At the OFR2 level, monoclinic Hf2FeNi6 (space group No. 12) shows a density of states within about 0.4 eV of the Fermi energy of 0.866 states/eV per atom, a spin polarisation near the Fermi level of -25.11 % and a highest spin moment of any atom of 2.333 μ_B.
According to r2SCAN+SOC, Pt2CuIn4 (space group R-3m) has a density of states within about 0.4 eV of the Fermi energy of 0.423 states/eV per atom.